DFT results

At the rev-vdW-DF2 level, H2* → 2 H* on Al/Ir-terminated IrAl(110) with 11.7 H atoms per nm² preadsorbed (in-plane cell area 1.02 nm²) (remark: this method missed its lab check on clean surfaces' barriers) shows an ETS − EIS, with the adsorbed reactant as initial state of 1.00 eV, a reverse activation barrier from the separately adsorbed products of 1.89 eV and an apparent activation barrier, referenced to the gas-phase reactant of 0.94 eV. At the RPBE//rev-vdW-DF2 level, surface Al(CH3)3 splitting into Al(CH3)2 and CH3, all adsorbed, on Al/Sc-terminated Al3Sc(111) precovered with 4.3 N(CH3)2 per nm² (in-plane cell area 1.16 nm²) (remark: the surface itself rearranges; the saddle has no imaginary mode on a rigid slab; the layer rearranges into a higher form than its reference, and a lower one may exist; the barrier may be too low, as DFT didn't follow the whole path; the reactant is unbound in this method, so this means little) shows an ETS − EIS, with the adsorbed reactant as initial state of 1.67 eV. At the rev-vdW-DF2 level, *CH3CH2I → *C2H5 + *I on Ru(0001) predosed with chlorine to 5.9 atoms nm⁻² (in-plane cell area 1.02 nm²) (remark: this method missed its lab check on clean surfaces' barriers) shows an ETS − EIS, with the adsorbed reactant as initial state of 0.99 eV, a reverse activation barrier from the separately adsorbed products of 1.89 eV and a change in transition-state energy from the clean surface, with both energies relative to the gas of 1.18 eV. At the RPBE//rev-vdW-DF2 level, the reaction Si2H6* → SiH3SiH2* + H* on Rh(211) precovered with 1.7 hfac per nm² (1.78 nm² cell, hfac: hexafluoroacetylacetonate) (remark: an adsorbed state may be short-lived; only a state on top of the layer, and a chemisorbed one may have been missed; it may split as it lands; the layer has a lower arrangement that the search missed; the search may have missed a lower arrangement of the layer; the saddle is mainly another motion than the bond's breaking; the reactant is unbound in this method, so this means little) shows an ETS − EIS, with the adsorbed reactant as initial state of 0.87 eV. According to rev-vdW-DF2, the reaction NiCp(NO)* → Ni(Cp)* + NO* on Si-terminated NiSi2(111) precovered with 7.8 H per nm² (in-plane cell area 1.15 nm²) (remark: this method missed its lab check on clean surfaces' barriers; the layer rearranges into a higher form than its reference, and a lower one may exist) has an ETS − EIS, with the adsorbed reactant as initial state of 0.59 eV and an apparent activation barrier, referenced to the gas-phase reactant of 0.05 eV. At the optB88-vdW//rev-vdW-DF2 level, the reaction SiH3Cl* → SiH2Cl* + H* on Si-terminated tetragonal MoSi2(112) precovered with 8.1 Cl per nm² (1.24 nm² cell) (remark: the same calculation in rev-vdW-DF2 missed its lab check on clean surfaces' barriers; the surface itself rearranges; the layer has a lower arrangement that the search missed; the layer rearranges into a higher form than its reference, and a lower one may exist; may include a further rebuilding of the surface) shows an ETS − EIS, with the adsorbed reactant as initial state of 1.82 eV. According to r2SCAN+rVV10//rev-vdW-DF2, the reaction AlH(N(CH3)2)* → AlH* + N(CH3)2* on Al/Cu-terminated θ-CuAl2(101) (remark: the same calculation in rev-vdW-DF2 missed its lab check) has an ETS − EIS, with the adsorbed reactant as initial state of 0.90 eV. According to r2SCAN+rVV10//rev-vdW-DF2, the reaction SiCH3* → CH3* + Si* on Si-terminated Mo5Si3(110) (remark: the same calculation in rev-vdW-DF2 missed its lab check; a much lower path may exist) has an ETS − EIS, with the adsorbed reactant as initial state of 1.62 eV. According to RPBE//rev-vdW-DF2, the surface reaction CH3N(CH3)CH2CHN(CH3)CH3(a) → CH3N(CH3)CH2CH(a) + N(CH3)2(a) on NiSi(010) terminated by both Ni and Si atoms (cell with b < a < c) has an ETS − EIS, with the adsorbed reactant as initial state of 0.69 eV. According to optB88-vdW//rev-vdW-DF2, the reaction cyclo[CH2CH2CH2CH2CH2CH2]* → cyclo[CH2CH2CH2CH2CH2CH]* + H* on Al/Ru-terminated RuAl(110) (remark: the same calculation in rev-vdW-DF2 missed its lab check) has an ETS − EIS, with the adsorbed reactant as initial state of 0.80 eV and an apparent activation barrier, referenced to the gas-phase reactant of -0.03 eV. According to r2SCAN+rVV10//rev-vdW-DF2, the reaction Ti(CH3)2(Cp)* → Ti(CH3)2* + (Cp)* on N/Ti-terminated TiN(100) (remark: the same calculation in rev-vdW-DF2 missed its lab check; the saddle has no imaginary mode on a rigid slab) has an ETS − EIS, with the adsorbed reactant as initial state of 1.75 eV. At the rev-vdW-DF2 level, the cyclo[CH(SiH)CHCHCHCH](a) → Cp(a) + SiH(a) step on a Ti5Si3(0001) slab with mixed Si–Ti termination (remark: this method missed its lab check; the program warned about an electronic state) shows an ETS − EIS, with the adsorbed reactant as initial state of 0.23 eV. At the rev-vdW-DF2 level, the reaction AlH3(N(CH3)3)* → AlH3* + N(CH3)3* on Ir(111) precovered with 3.1 acac per nm² (1.61 nm² cell, acac: acetylacetonate) (remark: this method missed its lab check on clean surfaces' barriers; a bond is so stretched that an adsorbate may be little more than its pieces; the layer rearranges into a higher form than its reference, and a lower one may exist; an adsorbed state may be short-lived; it may split as it lands; the layer has a lower arrangement that the search missed; the barrier may be far too high, as the path may not begin at the reactant's lowest pose; the search may have missed a lower arrangement of the layer; only an estimate, as no saddle converged) shows an ETS − EIS, with the adsorbed reactant as initial state of 1.56 eV. At the RPBE//rev-vdW-DF2 level, the reaction CH* → C* + H* on Co/Si-terminated CoSi(100) precovered with 15.4 Si per nm² (in-plane cell area 1.17 nm²) shows an ETS − EIS, with the adsorbed reactant as initial state of 2.12 eV and a change in transition-state energy from the clean surface, with both energies relative to the gas of -0.74 eV. At the RPBE//rev-vdW-DF2 level, the reaction SiH2Cl2* → SiH2Cl* + Cl* on Ni-terminated δ-Ni2Si(100) (axes b < a < c) precovered with 2.9 PF3 per nm² (1.05 nm² cell) (remark: the layer rearranges into a higher form than its reference, and a lower one may exist; it may split as it lands; the barrier may be too low, as DFT didn't follow the whole path) shows an ETS − EIS, with the adsorbed reactant as initial state of 0.69 eV. According to rev-vdW-DF2, the reaction Co(CO)4* → Co(CO)3* + CO* on Si-terminated CoSi2(111) precovered with 2.7 N(CH3)2 per nm² (1.12 nm² cell) (remark: this method missed its lab check on clean surfaces' barriers) has an ETS − EIS, with the adsorbed reactant as initial state of 0.37 eV and an apparent activation barrier, referenced to the gas-phase reactant of -1.62 eV. According to rev-vdW-DF2, the reaction Zr(C2H5)Cl3* → Zr(C2H4)Cl3* + H* on Al-terminated D023-ZrAl3(110) (remark: this method missed its lab check; the barrier may be too low, as DFT didn't follow the whole path) has an ETS − EIS, with the adsorbed reactant as initial state of 0.68 eV. According to RPBE//rev-vdW-DF2, the surface reaction CNH(a) → CN(a) + H(a) on the Si termination of HfSi(210) (unit cell axes b < c < a) has an ETS − EIS, with the adsorbed reactant as initial state of 0.83 eV. According to r2SCAN+rVV10//rev-vdW-DF2, the reaction MoI4* → MoI3* + I* on Mo(110) precovered with 10.7 NH per nm² (1.12 nm² cell) (remark: the same calculation in rev-vdW-DF2 missed its lab check on clean surfaces' barriers; the layer rearranges into a higher form than its reference, and a lower one may exist; the barrier may be far too high, as the path may not begin at the reactant's lowest pose) has an ETS − EIS, with the adsorbed reactant as initial state of 0.57 eV. According to rev-vdW-DF2, the reaction iPr-dad* → CH3CH(CH3)NCHCHNC(CH3)CH3* + H* on Ni(111) (iPr-dad: 1,4-diisopropyl-1,4-diazabutadiene) (remark: this method missed its lab check) has an ETS − EIS, with the adsorbed reactant as initial state of 0.73 eV and an apparent activation barrier, referenced to the gas-phase reactant of -1.93 eV. According to r2SCAN+rVV10//rev-vdW-DF2, the reaction SiHCl3* → SiCl3* + H* on Si-terminated PtSi(011) (axes b < a < c) precovered with 3.8 PF3 per nm² (in-plane cell area 1.58 nm²) (remark: the same calculation in rev-vdW-DF2 missed its lab check on clean surfaces' barriers; the layer has a lower arrangement that the search missed) has an ETS − EIS, with the adsorbed reactant as initial state of 0.38 eV, an apparent activation barrier, referenced to the gas-phase reactant of -0.09 eV and a change in transition-state energy from the clean surface, with both energies relative to the gas of 0.04 eV. At the r2SCAN+rVV10//rev-vdW-DF2 level, the reaction cyclo[C(CH)CCHCHCH]* → cyclo[CCCHCHCH]* + CH* on Si-terminated ZrSi2(021) (axes c < a < b) (remark: the same calculation in rev-vdW-DF2 missed its lab check; a much lower path may exist) shows an ETS − EIS, with the adsorbed reactant as initial state of 2.10 eV. According to RPBE//rev-vdW-DF2, C2H5* dissociating to CH3CH* + H* on Al/Cu-terminated η2-CuAl(001) (b < c < a) has an ETS − EIS, with the adsorbed reactant as initial state of 1.80 eV. At the r2SCAN+rVV10//rev-vdW-DF2 level, the reaction Hf(MeCp)2(NH2)* → Hf(MeCp)(NH2)* + (MeCp)* on Hf/N-terminated HfN(100) (remark: the same calculation in rev-vdW-DF2 missed its lab check; only an estimate, as no saddle converged) shows an ETS − EIS, with the adsorbed reactant as initial state of 0.19 eV.